{"formula": "α-quartz SiO2(0001) with 9.7 geminal silanols per nm²", "case": "etch step (*O)2SiF2 + CH2F2(g) → (*O)SiF3 + *OCH2F (CH2F2 breaking the Si-O back bond), 1.44 nm² cell", "xc": "r2SCAN+rVV10", "remark": "not checked against measurements", "ΔE_ads prior to reaction (< 0 when bound) [eV]": -0.39, "ΔE_rxn from isolated reactants to product [eV]": 1.20, "E(product) − E(separated reactants) at the best site found [eV]": 0.34}
{"formula": "clean Si(001)-(2×1)", "case": "reaction SiF4(g) → SiF3* + F* (dissociative adsorption; the two halves go to the two atoms of one dimer) at whichever two nearby dimer atoms give the lowest path (bare Si and bare Si), cell cross-section 2.36 nm² parallel to the surface", "xc": "HSE06-D3(BJ)//r2SCAN+rVV10", "remark": "not checked against measurements", "adsorption energy of the reactant before it reacts (negative values mean binding) [eV]": -0.37, "energy of reaction, from isolated reactants to product [eV]": -1.85}
{"formula": "Si0.5Ge0.5(100)-(2×1), with one H on each dimer atom", "case": "etch step (*Si)2Si(OH)2 + H2O(g) → (*Si)Si(OH)3 + *SiH (H2O breaking the Si-Si back bond; once the site has reacted with 1 H2O), at the Si that starts bonded to O at 1.64, O at 1.65, Si at 2.36 and Si at 2.36 Å, whose 2.36 Å bond breaks, 1.22 nm² cell", "xc": "r2SCAN+rVV10", "remark": "not checked against measurements; one random arrangement of the alloy", "ΔE_ads prior to reaction (< 0 when bound) [eV]": -0.53, "ΔE_rxn from isolated reactants to product [eV]": -0.94}
{"formula": "β-Si3N4(0001) slab capped with 6.0 NH2/nm² and 6.0 NH/nm²", "case": "etch step (*N)2(*NH)SiF + H2O(g) → (*N)2SiF(OH)···*NH2 (H2O adding across the Si-N back bond (to *NH); biaxially strained by +4%), computational cell spanning 1.62 nm² in the surface plane", "xc": "RPBE//r2SCAN+rVV10", "remark": "not checked against measurements", "ΔE_ads prior to reaction (< 0 when bound) [eV]": -0.15, "ΔE_rxn from isolated reactants to product [eV]": 1.08}
{"formula": "otherwise H-covered 4H-SiC(11-20)", "case": "reaction SiH2Cl2(g) → SiH2Cl* + Cl* (dissociative adsorption; SiH2Cl goes to the C atom and Cl to the Si atom) at two bonded surface atoms (bare Si and bare C), cell cross-section 1.07 nm² parallel to the surface", "xc": "HSE06-D3(BJ)//r2SCAN+rVV10", "remark": "not checked against measurements", "adsorption energy of the reactant before it reacts (negative values mean binding) [eV]": -0.68, "energy of reaction, from isolated reactants to product [eV]": -2.79}
{"formula": "Cl-terminated Ge(001)-(2×1)", "case": "reaction GeH2(g) + Cl* → GeH2Cl* (insertion in a surface bond) at a surface Ge atom, cell cross-section 2.56 nm² parallel to the surface", "xc": "r2SCAN+rVV10", "remark": "not checked against measurements", "adsorption energy of the reactant before it reacts (negative values mean binding) [eV]": -1.45, "energy of reaction, from isolated reactants to product [eV]": -2.38}
{"formula": "a-Si2N2O with coverages of 1.7 nm⁻² for NH2, 3.4 nm⁻² for OH and 3.4 nm⁻² for NH", "case": "etch step (*NH)(*O)SiF2 + H2O(g) → (*NH)SiF2(OH) + *OH (H2O breaking the Si-O back bond; once the site has reacted with 1 HF), at the Si that starts bonded to F at 1.58, F at 1.60, O at 1.62 and N at 1.68 Å, whose 1.62 Å bond breaks, 1.18 nm² cell", "xc": "r2SCAN+rVV10", "remark": "not checked against measurements; one patch of a glass that a learned potential made; one site of one small amorphous model; the surface is metastable, as it has a lower form", "ΔE_ads prior to reaction (< 0 when bound) [eV]": -0.52, "E(product) − E(separated reactants) at the best site found [eV]": -0.45}
{"formula": "clean (0001) surface of rhenium", "case": "etch step CCl4(g) → CCl3 (on 2 Re) + Cl (on 3 Re), where the CCl3 is held only through its Cl, with no bond from its C to the surface (CCl4 breaking its C-Cl bond), simulation cell with a 1.05 nm² cross-section parallel to the surface", "xc": "RPBE//r2SCAN+rVV10", "remark": "not checked against measurements", "ΔE_ads before reaction (negative if bound) [eV]": 0.11}
{"formula": "amorphous InGaZnO4 with a surface OH concentration of 6.9 per nm²", "case": "reaction O-Zr(NMe2)3* + H2O → O-Zr(NMe2)2(OH)* + HNMe2 (co-reactant's ligand exchange; following O-H* + Zr(NMe2)4 → O-Zr(NMe2)3* + HNMe2; the grafted Zr is bonded to one O and one OH of the surface), cell cross-section 1.16 nm² parallel to the surface", "xc": "rev-vdW-DF2//r2SCAN+rVV10", "remark": "not checked against measurements; one patch of a glass that a learned potential made", "adsorption energy of the reactant before it reacts (negative values mean binding) [eV]": -1.06, "net reaction energy including product desorption, from separated reactants to separated products [eV]": -1.03, "pre-desorption reaction energy, from separated reactants to adsorbed products [eV]": -1.25, "desorption energy E_des (gaseous product) [eV]": 0.21}
{"formula": "clean anatase TiO2(001)", "case": "etch step CH3Cl(g) → CH3 (on 1 O) + Cl (on 1 Ti) (CH3Cl breaking its C-Cl bond), simulation cell with a 1.28 nm² cross-section parallel to the surface", "xc": "ωB97M-V//r2SCAN+rVV10", "remark": "not checked against measurements", "ΔE_ads before reaction (negative if bound) [eV]": -0.59, "reaction energy referenced to the separated reactants [eV]": -1.45}
{"formula": "bare m-ZrO2(-111)", "case": "reaction SiMe3(NMe2) → SiMe3* + NMe2* (dissociative adsorption), cell cross-section 1.33 nm² parallel to the surface", "xc": "HSE06-D3(BJ)//r2SCAN+rVV10", "remark": "not checked against measurements", "adsorption energy of the reactant before it reacts (negative values mean binding) [eV]": -1.48, "energy of reaction, from isolated reactants to product [eV]": -1.11, "E(product, best site found) − E(separated reactants) [eV]": -2.01}
{"formula": "H-covered InP(001)-2×2", "case": "reaction In(CH3)3(g) + H* → In(CH3)2* + CH4(g) (exchange with a surface group; the molecule's C atom bonds to the surface group's H atom, and the rest of the molecule stays on the surface) at a surface P atom, one H on each dimer, 1.39 nm² cell", "xc": "RPBE//r2SCAN+rVV10", "remark": "not checked against measurements", "adsorption energy of the reactant before it reacts (negative values mean binding) [eV]": 0.01, "net reaction energy including product desorption, from separated reactants to separated products [eV]": -1.08, "pre-desorption reaction energy, from separated reactants to adsorbed products [eV]": -0.57}
{"formula": "fluorinated hexagonal wurtzite (P6_3mc) ZnO(10-10) with 11.9 F/nm²", "case": "ligand transfer F* + Sn(acac)2 → acac* + SnF(acac), which hands acac to a top Zn atom (originally bonded to 4 F and 1 O), simulation cell with a 1.34 nm² cross-section parallel to the surface", "xc": "ωB97M-V//r2SCAN+rVV10", "remark": "not checked against measurements; the surface is metastable, as it has a lower form", "ΔE_ads before reaction (negative if bound) [eV]": -1.62, "energy of the adsorbed product state with respect to the separated reactants [eV]": -2.41, "reaction energy with the surface in its lowest-energy configuration found, separated reactants to separated products [eV]": -1.00}
{"formula": "OH-terminated α-Al2O3(0001) with a bridging-OH coverage of 15.3 per nm²", "case": "reaction O-H* + GaEt3 → O-GaEt2* + C2H6 (first ligand exchange), cell cross-section 1.37 nm² parallel to the surface", "xc": "rev-vdW-DF2//r2SCAN+rVV10", "remark": "not checked against measurements", "adsorption energy of the reactant before it reacts (negative values mean binding) [eV]": -1.04, "net reaction energy including product desorption, from separated reactants to separated products [eV]": -1.42, "energy of reaction from isolated reactants to isolated products, at the best site identified [eV]": -1.49, "pre-desorption reaction energy, from separated reactants to adsorbed products [eV]": -1.71, "desorption energy E_des (gaseous product) [eV]": 0.29}